## wurtzite gallium(III) nitride in P6₃mc, No. 186, defect pair of In incorporated on the Ga sublattice and a Ga-site vacancy (In_Ga–V_Ga), overall spin moment 2 μB when the defect charge is -1, 1 μB when it is -2, metastable arrangement when it is -2
r2SCAN meta-GGA results
mass-weighted displacement ΔQ between charge states -1 and -2: 1.38 amu^½ Å
peak atomic displacement for the -1/-2 charge-state pair: 0.08 Å